DFT results

At the r²SCAN level, I trapped at a vacancy of Al in CuAl2 in I4/mcm (I next to 4 Cu and 11 Al) shows a minimum I-Cu distance of 2.68 Å, a minimum I-Al distance of 2.85 Å and an I–vacancy distance (vacancy on the nearest ideal Al site) of 0.15 Å.